compound, space group, case, functional, remark, result
WSi2, "I4/mmm, tetragonal", "free-standing (110) slab, 1.14 nm thick,, 5 ML thick", PBEsol on rescaled r2SCAN geometries, -, "g(EF), electronic density of states per atom at the Fermi level 0.451 states/(eV atom)"
Ni2Si, Pnma, "free-standing 0.47 nm diameter [010] nanowire, 6 atoms per repeat, as Ni4Si2", r2SCAN, -, "g(EF), electronic density of states per atom at the Fermi level 0.504 states/(eV atom)"
Os, "P63/mmc, hexagonal", "free-standing [10-10] nanowire (d = 0.87 nm), 20 atoms/cell", RPBE on rescaled r2SCAN geometries, functionals differ widely on its moments, "g(EF), electronic density of states per atom at the Fermi level 1.66 states/(eV atom)"
CaAl4, "I4/mmm, tetragonal", "randomly distributed Al vacancies, 6.0 defects per 100 lattice sites, i.e. 8% of the Al sublattice", r2SCAN on PBEsol geometries, "the lattice partly rebuilt itself on relaxing; a cell changed shape, which a film might not allow", "g(EF), electronic density of states per atom at the Fermi level 0.29 states/(eV atom)"
AlIr, "Pm-3m, cubic", "randomly distributed Al vacancies, 6.1 defects per 100 lattice sites, i.e. 12% of the Al sublattice", LDA on PBEsol geometries, -, "g(EF), electronic density of states per atom at the Fermi level 0.24 states/(eV atom)"
CoSi2, "Fm-3m, cubic", "free-standing (111) slab, 0.61 nm thick,, 6-atomic-layer slab, Si-terminated on both sides, unrelaxed spacing of 0.77 Å to the subsurface Co layer, ordered N adlayer of 8.2 atoms/nm² on the top surface", PBEsol on rescaled r2SCAN geometries, -, electronic density of states D(EF) per atom of the conducting material 0.499 states/(eV atom)
AlRh, "Pm-3m, cubic", "free-standing [111] nanowire (d = 0.81 nm), 20-atom Al10Rh10 repeat unit", PBEsol on rescaled r2SCAN geometries, -, "g(EF), electronic density of states per atom at the Fermi level 0.332 states/(eV atom)"
NbAs, "I41md, tetragonal", "free-standing [100] nanowire (d = 1.25 nm), 24-atom Nb12As12 repeat unit", RPBE on rescaled r2SCAN geometries, "partly reconstructed from the ideal cut; functionals differ widely on its moments; its moments gain little, and may vanish with more k-points", "g(EF), electronic density of states per atom at the Fermi level 0.746 states/(eV atom)"
NiSi, "Pnma, orthorhombic", "free-standing (001) slab, 0.84 nm thick,, 12 atomic layers, Si termination top and bottom, bulk-truncated d12(Si–Ni) = 0.59 Å", r2SCAN, a slightly lower magnetic state may exist, "g(EF), electronic density of states per atom at the Fermi level 0.503 states/(eV atom)"
AlMo3, "Pm-3n, cubic", "free-standing [111] nanowire (d = 0.42 nm), 8-atom Al2Mo6 repeat unit", r2SCAN, "partly reconstructed from the ideal cut; magnetic here, unlike the bulk, perhaps spuriously; functionals differ widely on its moments; its moments gain little, and may vanish with more k-points", smeared DOS at EF (Fermi level inside the gap) 0.206 states/(eV atom)
TiSi2, "Fddd, orthorhombic", "random substitution of silicon by phosphorus, 6.2 defects per 100 lattice sites, i.e. 9% of the Si sublattice", PBEsol, -, "g(EF), electronic density of states per atom at the Fermi level 0.30 states/(eV atom)"
Rh, Fm-3m, "free-standing 0.66 nm thick (111) film, 3 atomic layers, with 8 H atoms/nm² adsorbed in an ordered layer on the top face", r2SCAN, "magnetic here, unlike the bulk, perhaps spuriously; functionals differ widely on its moments", electronic density of states D(EF) per atom of the conducting material 1.37 states/(eV atom)